Computed values

Formula & Space group & System & Theory & Result & expt. \\
\hline
Ta3GaN & Cmcm & - & PBEsol & volume 14.1 Å³ per atom & - \\
fcc palladium & - & (311) facet, 3.5 Å thick & HSE06 & work function 4.87 eV & Pd (fcc, Fm-3m): work function = 5.12 eV \\
Ti10FeSb5 & C2 & - & r2SCAN & lattice constant a 11.70 Å; lattice constant b 10.46 Å; lattice constant c 5.237 Å & - \\
CaMgAuIn & - & (110) film, about 12 Å thick (on the ordered crystal's own axes) & MS-B86bl & density of states within about 0.2 eV of the Fermi level 0.534 states/eV per atom & - \\